First-principles data

With DFT (r2SCAN), we obtain for ordered Hg0.5Zn0.5S [I-42d] a B0 of 68 GPa.